DFT results

## LiFePb4 (I4/mcm)
PBE results
volume: 25 Å³/atom